Computed values

Ti<sub>2</sub>Ta<sub>2</sub>NbC<sub>5</sub> (R3m) by r²SCAN (remark: metallic, and in good metals electrons carry most of the heat) => bulk over shear modulus 1.40, longitudinal sound speed 7.90 km/s, transverse sound speed 4.78 km/s, mean sound speed 5.28 km/s, Debye temperature 712 K, minimum lattice thermal conductivity 2.0 W/(m K)
Ca2InBi5 (I4/mmm) by r2SCAN+rVV10 (remark: metallic, and in good metals electrons carry most of the heat) => bulk over shear modulus 4.77, longitudinal sound speed 2.66 km/s, transverse sound speed 1.08 km/s, mean sound speed 1.22 km/s, Debye temperature 117 K, minimum lattice thermal conductivity 0.28 W/(m K)